Computed values

crystal & space group & case & theory & result \\
\hline
Heusler Co$_{2}$FeGa & - & - & r2SCAN, from the Fermi surface & average Drude plasma frequency 5.96 eV \\
tetragonal ordered Hg$_{0.4}$Cd$_{0.4}$Zn$_{0.2}$Te & I$\bar{4}$m2 & - & r2SCAN+rVV10 & mass density 6.61 g cm⁻³; decomposition energy ΔE$_{d}$ (compound minus competing phases) 11 meV atom⁻¹; cohesive energy 2.18 eV/atom \\
monoclinic Pd$_{4}$Cu$_{3}$ & C2/m & - & DFT-r2SCAN & mean atomic volume 13.8 Å3/atom \\
tetragonal TaFe$_{3}$Ni$_{12}$ & P4/mmm & - & DFT-r2SCAN & mean atomic volume 11.2 Å3/atom \\
triclinic Sr$_{3}$Ga$_{3}$N$_{5}$ & P$\bar{1}$ & ($\bar{1}$11) face & DFT-r2SCAN & surface energy 0.98 J/m^2 \\
RbAgSe4 & P212121 & - & r2SCAN+rVV10 & bulk modulus B$_{0}$ 20 GPa \\
rhombohedral CoSc$_{7}$Cl$_{12}$ & R$\bar{3}$ & - & r2SCAN+rVV10 & magnetization M 0.00 μ_B/atom \\
In4GeS4 & Pa-3 & interstitial C & the study of a defect (r2SCAN, against HSE06's band edges) & E$_{f}$(defect) at E$_{F}$ = (E$_{V}$ + E$_{C}$)/2 for the most favorable chemical potentials 4.25 eV; interstitial formation energy at mid-gap (elemental reference) 4.25 eV \\